Simulation summary

1. Ag5PdSn2 in Pmm2: rSCAN (remark: doubtful: it includes the strain energy of another functional's geometry) E_f -0.08 eV per atom